* RbYSe2 (space group P63/mmc), NM calculation: r2SCAN meta-GGA V/N 31 Å^3/atom
* Ag4Mg8ZnAl3Te16 (space group P-4m2): r2SCAN meta-GGA K_0 41 GPa